InGaZnO4 (amorphous, low density, 5.24 g/cm³), O atom (bonded to 3 In and 1 Zn; 2.75 Å from the defect) at an O vacancy holding two H (charge +2; as one H on metal and a hydroxyl; the missing O was bonded to 2 In and 2 Zn; nearest metals Zn at 1.9 Å, Zn at 2.0 Å, In at 2.3 Å, In at 2.7 Å and Ga at 3.5 Å) / HSE06 on r2SCAN geometries (remark: such values missed their lab check; a learned potential made the glass) / quadrupole coupling C_Q of ¹⁷O 3.53 MHz